Calculated properties

| crystal | symmetry | system | functional | result |
|---|---|---|---|---|
| sillenite Bi12GeO20 | - | Vac_Bi^{0}, Bi-rich regime | DFT (r2SCAN) | unrelaxed defect formation energy 8.37 eV; Δμ_tot 1 μB |
| tetragonal zircon bismuth orthovanadate | - | Va_O^{0}, O-rich regime | DFT (r2SCAN) | unrelaxed defect formation energy 5.07 eV; Δμ_tot 0.0 μB |
| marcasite-type RuTe2 | Pnnm | neutral Ru vacancy, Ru-rich | DFT (r2SCAN) | unrelaxed defect formation energy 2.11 eV |
| orthorhombic Ba3Sr4O7 | Immm | Vac_O^{0}, 4j, frac. coords. 0.5 0 0.07, μ_O at the O-rich limit | DFT (r2SCAN) | unrelaxed defect formation energy 6.86 eV |
| monoclinic GeSeS | P2_1/c | Vac_Se^{0}, Se-rich regime | r²SCAN+rVV10 | unrelaxed defect formation energy 2.62 eV; Δμ_tot 0.0 μB |
| PtP2O7 | P21/c | neutral P vacancy, site 4e at 0.07 0.18 0.32, P-rich | DFT (r2SCAN) | unrelaxed defect formation energy 13.65 eV; Δμ_tot 1 μB |
| monoclinic ordered Hg0.5Cd0.5O | C2/m | Vac_O^{0}, O-rich regime | DFT (r2SCAN) | unrelaxed defect formation energy 2.41 eV; Δμ_tot 0.0 μB |
| tetragonal Pb4ZrTi3O12 (PZT 25/75) | I4mm | Vac_Pb^{0}, Pb-rich regime | DFT (r2SCAN) | unrelaxed defect formation energy 5.37 eV; Δμ_tot 0.0 μB |
| tetragonal Co3Pt5 | P4/mmm | Vac_Co^{0}, Wyckoff position 2h (0.5, 0.5, 0.38), in the Co-rich limit | DFT (r2SCAN) | unrelaxed defect formation energy 1.55 eV; Δμ_tot -2.2 μB |
| orthorhombic TaNi2Te2 | Pnma | Vac_Te^{0}, 4c site (0.09, 0.25, 0.89), under Te-rich conditions | r²SCAN+rVV10 | unrelaxed defect formation energy 2.55 eV; Δμ_tot 0.0 μB |
| monoclinic Y6CN2 | C2/m | Vac_N^{0}, N-rich regime | r²SCAN+rVV10 | unrelaxed defect formation energy 4.57 eV; Δμ_tot 0.7 μB |
| triclinic Sr2Cu(HSeO3)2(SeO3)2 | P-1 | Vac_Se^{0}, 2i site at (0.2, 0.55, 0.78), Se-rich conditions | DFT (r2SCAN) | unrelaxed defect formation energy 8.85 eV; Δμ_tot 0.0 μB |